First-principles data

1. single molybdenum adatom on Ru(0001) whose surface layer is a quarter Ir: r²SCAN+rVV10 (remark: the added element's arrangement is assumed) distance to the nearest Ru atom (at the easiest hop's saddle) 2.21 Å, height above the clean surface's outermost atom (at the easiest hop's saddle) 1.76 Å, Bader charge (at the easiest hop's saddle) 0.58 e, magnitude of its Hirshfeld spin moment (at the easiest hop's saddle) 0.00 μB